First-principles data

crystal & symmetry & method & theoretical band gap Eg [eV] & measured \\
\hline
Rb3Na2Lu5O10 & R-3m & r²SCAN & 3.9 & - \\
rock-salt magnesium selenide & - & r2SCAN+rVV10 & 2.5 & MgSe (zincblende, F-43m): band gap 4.0 eV \\
Li2CuPO4 & Pmn21 & DD-r2SCANH with spin-orbit coupling & 5.5 & - \\
N2S3Cl2 & P21 & r2SCAN+D4 & 2.0 & - \\